Simulation summary

| formula | symmetry | system | functional | remark | result | observed |
|---|---|---|---|---|---|---|
| Ir$_3$Ge$_7$ | Im-3m | - | r²SCAN | - | shear modulus 100 GPa; Young's modulus 250 GPa | - |
| Cu$_2$CdGeTe$_2$Se$_2$ | C2 | - | the study of doping limits (r2SCAN+rVV10, against HSE06's band edges) | - | E$_C$ − E$_F$ at the n-type doping limit 0.30 eV; p-type pinning energy relative to the VBM -0.07 eV | - |
| Ge$_4$SiSe$_6$ | Cc | substitutional Ga on the Si site (GaSi) | a hydrogen-like model (on r2SCAN+rVV10's band mass) | a hydrogen-like estimate | acceptor energy level E$_A$ measured from the top of the valence band 0.03 eV; distance of the deepest charge transition level from the closer band edge 0.03 eV | - |
| K$_2$AlF$_5$ | P4/mmm | - | r2SCAN (on a learned potential's structures, which DFT didn't relax again where its forces were small, with any size correction from that potential's own relaxations) | - | 3D F vacancy migration barrier 1.413 eV | - |
| Cu$_2$InGaSeS$_3$ | P1 | - | a search for surface states (r2SCAN) | may differ on a face or cut of like energy | calculated in-gap extent of unoccupied surface states below the bulk CBM 0.00 eV; calculated extent of occupied surface states into the band gap 0.00 eV; calculated combined extension of occupied and unoccupied surface states into the gap 0.00 eV | - |
| Mg$_7$Pd$_2$Ga$_2$ (11-1) surface | C2/m | - | RPBE | on (11−1), next to Mg and Pd | dissociative chemisorption energy of H$_2$ with fragments on neighbouring sites at the RPBE level -0.29 eV | - |
| PdCrW$_2$O$_8$ (101) surface | Cmmm | - | r²SCAN | perhaps lowered by a distortion | surface energy per unit area 0.41 J m-2 | - |
| AgGaGe$_2$Se$_6$ | Cc | - | DD-r2SCANH with spin-orbit coupling | - | DD-r²SCANH E$_g$(min. direct) − E$_g$(fundamental) 0.03 eV | - |
| CdI2-type SiS$_2$ | - | - | HSE06+D3 | - | calculated smallest direct band-gap energy E$_g$,dir 2.89 eV; crystal density 2.97 g/cm³; decomposition energy ΔE$_d$ (compound minus competing phases) 39 meV atom⁻¹ | SiS2 (Ibam): density = 2020 kg/m³ (298 K) |
| BeHgTe2(114) | I-42d | - | r²SCAN | - | surface energy per unit area 0.36 J m-2 | - |
| Nb7Ga24Bi | P4/mmm | (111) surface | r²SCAN | - | surface energy per unit area 0.82 J m-2 | - |
| CuZr$_{15}$O$_{32}$ | P1 | - | r²SCAN | - | magnetization M 0.00 Bohr magnetons per atom | - |